{"formula": "Ge", "sg": "Fd3̄m", "case": "ordered substitutional alloy with Be occupying 1/16 of the Ge sites, neutral Ge₁₅Be supercell, space group F4̄3m, (111)[112̄] shear, all other stress components relaxed", "xc": "r2SCAN", "strain energy (at 21% shear strain) [meV/atom]": 88.8, "strain energy (at 24.5% shear strain) [meV/atom]": 117.8, "strain energy (at 28% shear strain) [meV/atom]": 148.5, "strain energy (at 31.5% shear strain) [meV/atom]": 180.2, "strain energy (at 35% shear strain) [meV/atom]": 212.4, "strain energy (at 38.5% shear strain) [meV/atom]": 245.1}
{"formula": "reaction Ir(EtCp)(cod)* → Ir(cyclo[CH2CH2CHCHCH2CHCHCH])(EtCp)* + H* on Ir(100)", "case": "cod: 1,5-cyclooctadiene", "xc": "harmonic transition-state theory on rev-vdW-DF2", "remark": "this method missed its lab check on barriers", "log10 of the forward rate constant in s⁻¹ (200 °C)": 8.4, "log10 of the forward rate constant in s⁻¹ (300 °C)": 9.2, "log10 of the forward rate constant in s⁻¹ (400 °C)": 9.7, "log10 of the reaction probability per collision from the gas (300 °C)": 0.0}
{"formula": "rearranged form of amorphous SiO2 with free OH, then modified (added HF: 5.5 per nm²)", "case": "recoil ejection of SiF2(OH) from the surface, kick along the outward normal to the group SiF2(OH) as a whole, which has 1 Si-O bond to the surface and whose Si lies 1.40 Å below the highest atom, 1.45 nm² cell at 0 K, one trajectory after a recoil of 14.24 eV", "xc": "r²SCAN molecular dynamics", "remark": "a learned potential made the glass", "greatest force pulling the SiF2(OH) back [eV/Å]": 5.66, "rise of the SiF2(OH) at the greatest force [Å]": 1.30, "angle of its flight from the normal (as the SiF2(OH) comes clear) [degrees]": 40, "kinetic energy of its lateral motion (as the SiF2(OH) comes clear) [eV]": 0.51, "kinetic energy of its rotation and vibration (as the SiF2(OH) comes clear) [eV]": 0.33, "kinetic energy of the slab (as the SiF2(OH) comes clear) [eV]": 3.39}
{"formula": "sodium adatom on tungsten (100)", "xc": "transition-state theory on RPBE with r²SCAN+rVV10's prefactor", "remark": "the same calculation in r2SCAN+rVV10 missed its lab check on barriers", "rate per path of hopping in the easiest direction (25 °C) [s⁻¹]": 9.2e+09, "rate per path of hopping in the easiest direction (100 °C) [s⁻¹]": 2.7e+10, "rate per path of hopping in the easiest direction (250 °C) [s⁻¹]": 8.9e+10}
{"formula": "threefold-coordinated Si defect (bonded to three Si) to which F is added, near the interface of HfSiO₄ on (001)-oriented Si", "case": "0.6 Å deep in Si, interface 2, bottom Si(001)/HfSiO₄ interface", "xc": "HSE06", "remark": "one site in one model; the site was built around H, so may be tight; a lower structure may be missing; not checked against measurements", "passivation reaction energy (negative if exothermic) exchanging atoms with F2 molecules (Fermi level at mid-gap of Si) [eV]": -4.88, "passivation reaction energy (negative if exothermic) from HF, releasing 1/2 H2 (Fermi level at mid-gap of Si) [eV]": -1.97}
{"formula": "diamond(001)-2x1, H-covered except at the site", "case": "reaction C2H5* → H* + C2H4(g) (β-hydride elimination; the group's β H atom goes to the C atom that bore the alkyl) at the two atoms of one dimer (C-C2H5 and C-H), in-plane supercell area 1.01 nm²", "xc": "rev-vdW-DF2//r²SCAN+rVV10", "remark": "not checked against measurements", "reaction energy (to the separated products) [eV]": 0.92}
{"formula": "monoclinic ZrO₂", "sg": "P2₁/c", "case": "Cl-Ta pair (Cl_O–Ta_Zr), charge 0, spin 1, on the O site with 3 Zr at a mean 2.09 Å, about C1 symmetry, nucleus: Ta with 6 O at 2.10 to 2.22 Å and 1 Cl at 2.36 Å, part of the defect and with the most spin", "xc": "PBEsol on HSE06 geometries", "net spin on the atom (in its Voronoi cell) [electrons]": 0.969}
{"formula": "AlN (aluminum nitride)", "case": "Hf-Zn pair (Hf_Al–Zn_Al), minimum-energy configuration at every charge state", "xc": "r2SCAN", "remark": "not checked against measurements", "relaxation volume (charge 0) [Å³]": 11.2, "slope of the formation energy with tensile biaxial strain in the (001) plane (charge 0) [meV/%]": -271, "slope of the formation energy with tensile strain under uniaxial stress along [100] (charge 0, minimum over orientations) [meV/%]": -98, "slope of the formation energy with tensile strain under uniaxial stress along [100] (charge 0, maximum over orientations) [meV/%]": -94}